{"formula": "Mn3In3TiSbO12", "sg": "P1", "xc": "r2SCAN+U", "minimum swap energy ΔE_swap over pairs of unlike atoms [eV]": -0.15}
{"formula": "In2SiTe", "sg": "I-42d", "case": "(101) surface", "xc": "r2SCAN+rVV10", "surface energy per unit area [J/m²]": 0.7}
{"formula": "zincblende beryllium sulfide", "sg": "F-43m", "experimental value": "density 2.36 g/cm³ (cubic, 298 K), cohesive energy 200 kcal/mol (four-coordinate structure)", "xc": "DFT-r2SCAN", "volumetric mass density [g/cc]": 2.35, "energy above the lowest-energy combination of other phases [meV/atom]": -1225, "E_coh [eV atom⁻¹]": 4.59}
{"formula": "Ba2CaCrO6", "sg": "P21/m", "xc": "r2SCAN+U", "total magnetic moment per atom [μB/atom]": 0.0}
{"formula": "Rb18Ti4O17", "sg": "P-1", "xc": "DFT-HSE06", "calculated electronic band gap [eV]": 2.0}
{"formula": "HgZn2BeTe4", "sg": "I-42m", "xc": "G0W0@r2SCAN (with r2SCAN's spin-orbit coupling added)", "calculated lowest direct energy gap at the G0W0 level including spin–orbit interaction [eV]": 1.93, "calculated G0W0+SOC direct–fundamental gap difference [eV]": 0.00}
{"formula": "Pd4Ge3As9", "sg": "R3", "xc": "DFT-r2SCAN", "compression modulus [GPa]": 102}
{"formula": "CaTi2MoN4", "sg": "P63/mmc", "xc": "DFT-r2SCAN", "heat of formation [eV atom⁻¹]": -1.3}
{"formula": "Tl3YO6", "sg": "Ia-3", "xc": "DFT-r2SCAN", "calculated electronic band gap [eV]": 0.7}
{"formula": "LBO (LiB3O5)", "sg": "Pna21", "case": "(110) surface", "xc": "DFT-r2SCAN", "surface energy per unit area [J/m²]": 0.8}
{"formula": "Fe3Al3Si2", "sg": "Pnna", "case": "(013) surface", "xc": "DFT-r2SCAN", "adsorption energy of the undissociated NH3 molecule with the r²SCAN meta-GGA [eV]": -1.06}
{"formula": "Ti12O25", "sg": "C2/m", "xc": "DFT-r2SCAN", "heat of formation [eV atom⁻¹]": -3.2}
{"formula": "C49-titanium disilicide (131)", "xc": "DFT-r2SCAN", "remark": "on (131), next to Si and Ti", "energy of dissociatively adsorbed H2 with adjacent fragments, using the r²SCAN functional [eV]": -0.64}
{"formula": "Li3Ta8Ir8Al3Sn5", "sg": "Pmm2", "case": "(142) surface", "xc": "DFT-r2SCAN", "remark": "may be polar", "surface energy per unit area [J/m²]": 2.3}
{"formula": "OsAs2Se", "sg": "P1", "xc": "DFT-r2SCAN", "compression modulus [GPa]": 130}
{"formula": "SrCaSi", "sg": "Pnma", "case": "(001) surface", "xc": "DFT-r2SCAN", "remark": "on (001), C next to Ca and Sr, H to Si and Sr", "energy of dissociatively adsorbed CH4 with adjacent fragments, using the r²SCAN functional [eV]": -0.25}